[PBEsol] tetragonal tungsten disilicide (I4/mmm), antisite mixing between the sublattices, degree of long-range order η = 0.76, 1 for perfect order, 0 for a random alloy: closest W···W contact = 2.54 Å, closest W···Si contact = 2.38 Å, closest Si···Si contact = 2.32 Å